Simulation summary

With RPBE//rev-vdW-DF2, we obtain for the reaction Co(Me-amd)* + H* → Co* + HMe-amd* on Co/Si-terminated CoSi(100) (HMe-amd: N,N'-dimethylacetamidine, Me-amd: N,N'-dimethylacetamidinate) (remark: the saddle is only one stage's, and another may be higher; DFT didn't follow the whole path) an activation barrier from the separately adsorbed reactants of 1.74 eV.
With rev-vdW-DF2, we obtain for the reaction cyclo[CCH(O)CHCHCHCH]* + O* → cyclo[CCH(O)CCHCHCH]* + OH* on Mo(111) (remark: not checked against measurements) a reaction energy (each species adsorbed separately) of 0.47 eV.
With HSE06 ΔSCF on r2SCAN geometries, we obtain for F on the O site adjacent to N on the O site (F_{O}–N_{O}) in monoclinic hafnium(IV) oxide in No. 14 (charge 0, on the O site with 3 Hf at 2.04 to 2.14 Å and the O site with 4 Hf at 2.14 to 2.25 Å, atom: F with 3 Hf at 2.11 to 2.31 Å, 3 O at 2.53 to 2.71 Å and 1 N at 2.54 Å, part of the defect) (remark: such values missed their lab check, which had only other elements) a core-level F 1s binding-energy shift (relative to F on O's site at charge +1) of -0.47 eV.
With r2SCAN with HSE06 band edges, we obtain for N in an interstitial position (N_{i}) in alpha-calcium difluoride (dopant-favourable growth limit, μ_N − μ_N(elemental) = -1.03 eV) (remark: a lower state may be missing; not checked against measurements) a formation energy with Fermi level at valence band top (charge +2) of 2.37 eV, a formation energy with Fermi level at valence band top (charge +1) of 4.07 eV, a formation energy with Fermi level at valence band top (charge 0) of 7.87 eV, a formation energy with Fermi level at valence band top (charge -1) of 12.65 eV, a formation energy with Fermi level at valence band top (charge -2) of 18.80 eV and a formation energy with Fermi level in mid gap of 7.87 eV.
With DFT (PBEsol), we obtain for MgNiGe in Pnma (remark: not checked against measurements) a Fermi surface area summed over both spins of 21.7 Å⁻², a mean Fermi velocity of 6.00 ×10⁵ m/s and a density of states at the Fermi level of 0.384 states/(eV atom).
With ωB97X-D3(BJ), we obtain for gaseous MoCl2(NMe2)⁻ (quintet, anion of: dichloro(dimethylamido)molybdenum) a zero-point energy of 2.244 eV.
With HISS, we obtain for oxygen vacancy in amorphous mixed Ga–Zn oxide, metal ratio Ga:Zn = 5:1 (remark: a learned potential made the glass; not checked against measurements) a standard deviation over sites of the transition level (+2/0) of 0.34 eV, a standard deviation over sites of the transition level (+2/0, after any downhill hop at each charge) of 0.32 eV and a standard deviation over sites of the transition level (+2/0, with both charges kept at one site) of 0.33 eV.
Calculations on the reaction CHCHC(CC)CHCHCC* + O* → CCHC(CC)CHCHCC* + OH* on Ru(0001) with harmonic transition-state theory on r2SCAN+rVV10//rev-vdW-DF2 (remark: the same calculation in rev-vdW-DF2 missed its lab check on barriers) yield a log10 of the forward rate constant in s⁻¹ (200 °C, per site at unit coverages) of -1.5, a log10 of the forward rate constant in s⁻¹ (300 °C, per site at unit coverages) of 1.1, a log10 of the forward rate constant in s⁻¹ (400 °C, per site at unit coverages) of 2.9 and a log10 of the backward rate constant in s⁻¹ (300 °C, per site at unit coverages) of 4.5.
Calculations on an O vacancy with 2 neighboring O replaced by 2 N, near the a-Al2O3/a-InGa3Zn2O8 interface (0.3 Å deep in a-InGa3Zn2O8, measured from interface 1) with r2SCAN meta-GGA (remark: one site in one model; includes a wider rearrangement of the stack; a lower structure may be missing; the defect moves or rebonds away from this site; not checked against measurements) yield a passivation reaction energy (negative if exothermic) exchanging atoms with N2 molecules and O2 molecules (Fermi level at mid-gap of amorphous InGa3Zn2O8) of 8.21 eV.
With PBE0-D3(BJ)//ωB97X-D3(BJ), we obtain for the dissociation of Al(O)H into AlH and O in the gas phase (remark: not checked against measurements) a bond dissociation energy at 0 K of 5.02 eV.
With ωB97M-V//r2SCAN+rVV10, we obtain for the reaction HfBr3* + F* + SiBr4(g) → HfBr4* + SiFBr3(g) at a top Hf atom (originally bonded to 6 F) on glassy HfF4 (simulation cell with a 1.39 nm² cross-section parallel to the surface) (remark: not checked against measurements; a state may be metastable; one site of one small amorphous model) a reaction energy of the ligand's uptake of 0.34 eV.
Calculations on a Ga atom (neighbours O at 1.84, 1.85 and 1.89 Å; nearest metal Zn at 3.09 Å; 1.8 Å from the defect) with the most spin in its sphere at an O vacancy (charge +1; the missing O was bonded to 2 In, 1 Ga and 1 Zn; nearest metals Ga at 1.8 Å, Zn at 1.9 Å, In at 2.7 Å, In at 2.7 Å and Zn at 3.3 Å) in In-Ga-Zn oxide (amorphous, 2:1:2 metal atomic ratio) with r2SCAN meta-GGA (remark: not checked against measurements; a learned potential made the glass; this method's Ga and In couplings were 30 to 70% too small in two measured radicals; the isotropic part lacks core polarization; this form is never the stable one in HSE06) yield an isotropic ⁶⁹Ga hyperfine coupling of 932 MHz, a principal ⁶⁹Ga hyperfine value (smallest in size) of 884 MHz, a principal ⁶⁹Ga hyperfine value (middle in size) of 885 MHz and a principal ⁶⁹Ga hyperfine value (largest in size) of 1026 MHz.
Calculations on adsorbed C2H4 on amorphous InGaZnO4 at an OH coverage of 6.9 groups per nm² (intact molecule, surface coverage 0.86 nm^-2) with r2SCAN+rVV10 (remark: one small patch, and a learned potential made the glass; the surface is metastable, as it has a lower form; a bond of the surface opens) yield a shortest bond from adsorbate C to surface Ga of 1.97 Å, a shortest bond from adsorbate C to surface O of 1.44 Å, a largest change in C-C bond length on adsorption of 0.202 Å and a largest change in C-H bond length on adsorption of 0.011 Å.
Calculations on monoclinic (P21/c) HfO2 with Ti on 25% of the cation sites (stress-free, one quasi-random Hf24Ti8O64 cell) with r2SCAN+rVV10 (remark: not checked against measurements) yield a mean optical permittivity of 5.09.
With harmonic transition-state theory on optB88-vdW//rev-vdW-DF2, we obtain for the reaction CH3NH* → CH3* + NH* on Ru/Si-terminated CsCl-type RuSi(110) (remark: the same calculation in rev-vdW-DF2 missed its lab check on barriers) a log10 of the forward rate constant in s⁻¹ (200 °C) of -5.1, a log10 of the forward rate constant in s⁻¹ (300 °C) of -1.9, a log10 of the forward rate constant in s⁻¹ (400 °C) of 0.3 and a log10 of the backward rate constant in s⁻¹ (300 °C, per site at unit coverages) of -3.4.
With HSE06 ΔSCF on r2SCAN geometries, we obtain for P on the Si site adjacent to F in an interstitial position (P_{Si}–F_{i}) in zinc blende Si0.5Ge0.5 in No. 216 (an ordered alloy, charge 0, atom: P with 4 Ge at 2.37 to 2.45 Å and 1 F at 2.57 Å, part of the defect) (remark: such values missed their lab check, which had only other elements; one k-point can split like atoms by about 0.3 eV) a core-level P 2p binding-energy shift (relative to P on Ge's site at charge +1) of -0.67 eV.
Calculations on gaseous Cu(hfac)(vtms) (hfac: hexafluoroacetylacetonato, vtms: vinyltrimethylsilane) with PBE0-D3(BJ) yield a dipole moment of 3.47 D, a HOMO energy of -7.38 eV, a calculated HOMO-LUMO gap of 4.94 eV, a zero-point energy of 584.6 kJ/mol, a standard entropy at 298 K of 683 J/(mol K) and a harmonic wavenumber of the strongest infrared band of 1236 cm-1.
With DFT (PBEsol), we obtain for the step along [011] on the (100) surface of Cu in Fm-3m (unreconstructed, one layer high, from the vicinal (7 -1 1) surface with terraces 8.8 Å wide) a lowering of the step energy by relaxation (per period) of 35 meV, a number of missing neighbours per period (within 3.03 Å, beyond the terraces') of 1, a step period of 2.52 Å and a step height of 1.78 Å.
Calculations on the etch step *Ga + *OH + HI(g) → *Ga-I + H2O(g) (HI turning OH into H2O) on GaAs(110), with one OH on each top Ga and one H on each top As (simulation cell with a 1.35 nm² cross-section parallel to the surface) with r2SCAN+rVV10 (remark: the surface is metastable, as it has a lower form) yield a length of the new Ga-I bond in the product of 2.56 Å.
With a mean-field microkinetic model on r2SCAN+rVV10//rev-vdW-DF2 (worse than guessing on published processes), we obtain for thermal ALD of RhSi on silicon-terminated RhSi(011) (MnP structure type, b < a < c) with dicarbonyl(cyclopentadienyl)rhodium(I) as the precursor followed by SiH3N(CH3)2 as the co-reactant (doses: 10 Pa for 2 s then 100 Pa for 10 s, with 5 s purges) (remark: this model missed its lab check; the model has no sink for the precursor's carbon, so any that stays limits growth; no growth of RhSi, with solid C favoured; that may be false, as this functional puts deposition too far uphill) a net Rh growth per cycle (100 °C) of 0.00 atoms/nm², a net Si growth per cycle (100 °C) of 0.00 atoms/nm², a net Rh growth per cycle (200 °C) of 0.00 atoms/nm² and a net Si growth per cycle (200 °C) of 0.00 atoms/nm².
With TASK, we obtain for H_i point defect near the interface of a-HfO2 on a-Al2O3 (1.4 Å deep in the amorphous Al2O3 measured from interface #2, number of bonds: 1 to O for charge +1 e, 2 to Hf for charge -1 e) (remark: one site in one model; shallow levels aren't counted; its depth differs with its charge) a stable charge with the Fermi level at the VBM of amorphous HfO2 of 1 e and a stable charge with the Fermi level at the CBM of amorphous HfO2 of -1 e.
With B2GP-PLYP-D3(BJ)//ωB97X-D3(BJ), we obtain for the polar dissociation of an isolated RuOBr3 molecule to RuBr3⁺ and O⁻ by electron impact (remark: not checked against measurements; a ground state's spin is unsure) a thermochemical threshold energy at 0 K of 12.20 eV.
Calculations on an isolated pair of neutral Be and C atoms (lowest electronic state found, classical scattering by the repulsive part of the potential, by centre-of-mass energy) with scalar-relativistic MP2 (remark: not checked against measurements) yield a momentum-transfer cross section (at 100 eV) of 0.906 Å², a momentum-transfer cross section (at 300 eV) of 0.384 Å², a momentum-transfer cross section (at 1000 eV) of 0.130 Å² and a momentum-transfer cross section (at 3000 eV) of 0.0365 Å².
Calculations on a surface Ru atom (bonded to H, 6 Al and 4 Ru, and to C and N of the adsorbate; 0.2 Å above the adsorbate-free surface's top heavy atom) beside reacted Ta(NMe2)5 (split into C8H24N4Ta (on Al and Ru), C2H5N (on Al and Ru) and H (on Ru)) on pristine RuAl (110) facet (adsorbed at an areal density of 1.00/nm²) with r2SCAN ΔSCF on r2SCAN+rVV10 geometries (remark: its lab check passed, but had no case like this; other products may be lower) yield a core-level Ru 3d5/2 binding-energy shift (relative to the substrate's own line) of 0.96 eV, an initial-state part of the Ru 3d5/2 shift (relative to the substrate's own line) of 0.77 eV and a final-state (screening) part of the Ru 3d5/2 shift (relative to the substrate's own line) of 0.19 eV.
Calculations on the reaction C4H12NOSi* + H* → C4H13NOSi at a full inhibitor layer of bis(dimethylamino)dimethylsilane (bound by SiMe2(NMe2)2 + H* → SiC4H12N* + C2H7N; 2.1 per nm²) on non-crystalline SiO2 with 4.1 surface OH groups per square nanometer (cell footprint 1.45 nm²) with transition-state theory on r2SCAN+rVV10 (remark: this method missed its lab check on layers' densities and losses; a lower path may exist; one patch of a glass that a learned potential made; the adsorbed product is no minimum; the loss may only thin the layer; the products lie above the transition state; the slab has a lower form) yield a log10 of the net rate per site in s⁻¹, ignoring competing reactions (150 °C) of -8.9, a log10 of the net rate per site in s⁻¹, ignoring competing reactions (250 °C) of -3.9, a log10 of the net rate per site in s⁻¹, ignoring competing reactions (350 °C) of -0.7 and a log10 of the net rate per site in s⁻¹, ignoring competing reactions (450 °C) of 1.2.
With HSE06 hybrid DFT, we obtain for a Si dangling bond (backed by two Ge and one Si) near the interface of HfO2/SiO2 on Si0.75Ge0.25(001) strained to Si (0.6 Å into the Si0.75Ge0.25 from interface 4, the lower (001) face of Si0.75Ge0.25 against SiO2, total charge 0, reaction: Si-H + NH3 → Si-NH2 + H2) (remark: one path at one site in one model; the bonds that change differ from those named; an end point may not be fully relaxed; the path dips below its end; not checked against measurements) an energy of the final state relative to the neutral passivated site alone and NH3 in the gas of 0.94 eV.
Calculations on the model's 4 O atoms bonded to two Al in the amorphous Al2O3 in a stack of Mo(110)/amorphous Al2O3/Mo(110) stack with PBEsol on r2SCAN geometries (remark: atoms' shifts narrowly missed their lab check; one small model of the interface; the stack has a lower, rebuilt form; the shift's zero is unsure by a few tenths of an eV) yield a mean initial-state O 1s binding-energy shift (relative to the mean line 3 to 5.5 Å from the metal in the amorphous Al2O3) of -0.92 eV, a lowest initial-state O 1s binding-energy shift (relative to the mean line 3 to 5.5 Å from the metal in the amorphous Al2O3) of -1.21 eV and a highest initial-state O 1s binding-energy shift (relative to the mean line 3 to 5.5 Å from the metal in the amorphous Al2O3) of -0.48 eV.
With r2SCAN meta-GGA, we obtain for an In atom (bonded to 7 O; 3.91 Å from the defect) at an O vacancy holding one H (charge +1; as H on metal; the missing O was bonded to 1 In and 3 Zn; nearest metals Zn at 1.8 Å, In at 2.1 Å, Zn at 2.4 Å, Zn at 2.4 Å and In at 3.6 Å) in In-Ga-Zn oxide (amorphous, 5:1:6 metal atomic ratio) (remark: not checked against measurements; a learned potential made the glass; without the cell's charged background, about 0.2 eV higher per unit of positive charge; with the core hole its sign may differ) an initial-state In 1s binding-energy shift (relative to its element's mean in the defect-free film) of 0.11 eV and an initial-state In 1s binding-energy shift (relative to the same atom without the defect) of 0.09 eV.
With r2SCAN meta-GGA, we obtain for an O vacancy with added Cl near the interface of orthorhombic Hf0.5Zr0.5O2(100) on amorphous SiO2 (in orthorhombic Hf0.5Zr0.5O2, 0.3 Å from interface 1) (remark: one site in one model; includes a wider rearrangement of the stack; not checked against measurements) a binding energy (positive if bound) relative to a free Cl atom (Fermi level at the CBM of orthorhombic Hf0.5Zr0.5O2) of 2.88 eV.
Calculations on the reaction Ti(N(CH3)2)4* → Ti(N(CH3)2)3* + N(CH3)2* on Si-terminated C49-TiSi2(021) (axes a < c < b) with harmonic transition-state theory on optB88-vdW//rev-vdW-DF2 (remark: the same calculation in rev-vdW-DF2 missed its lab check on barriers) yield a log10 of the forward rate constant in s⁻¹ (200 °C) of 9.2, a log10 of the forward rate constant in s⁻¹ (300 °C) of 9.9, a log10 of the forward rate constant in s⁻¹ (400 °C) of 10.3, a log10 of the backward rate constant in s⁻¹ (300 °C, per site at unit coverages) of 0.0 and a log10 of the reaction probability per collision from the gas (300 °C) of 0.0.
With r2SCAN+rVV10, we obtain for the reaction [C2H5O]* + MoO2Cl2 → Cl* + [C2H5O]MoO2Cl at a full inhibitor layer of ethanol (bound by EtOH + OH* → C2H5O* + H2O; 5.4 per nm²) on non-crystalline Al2O3 with 7.2 surface OH groups per square nanometer (cell footprint 1.11 nm²) (remark: an unconfirmed saddle; one patch of a glass that a learned potential made; the slab has a lower form) a Bader charge of the reacting Al atom at the transition state of 2.58 e, a Bader charge of the reacting O atom at the transition state of -1.10 e, a Bader charge of the reacting Mo atom at the transition state of 2.58 e and a Bader charge of the reacting Cl atom at the transition state of -0.69 e.
Calculations on the aqueous equilibrium [Co(H2O)6]²⁺ + C2H2O2S²⁻ ⇌ [Co(C2H2O2S)(H2O)4] + 2 H2O (ligand, in any protonation state: thioglycolate) with PBE0-D3(BJ)/SMD//B3LYP-D4 with no outer waters (remark: the same calculation in ωB97M-V/SMD missed its lab check; the method's mean absolute error on like measurements is 8.8 log units) yield a log10 of the binding constant at 25 °C of 22.9.